DFT results

We ran r2SCAN on intermetallic PtCuGa in No. 156 and found that its C11 is 251 GPa, its C12 is 122 GPa, its C13 is 61.3 GPa, its C33 is 250 GPa, its C44 is 33.2 GPa and its C14 is -37.3 GPa.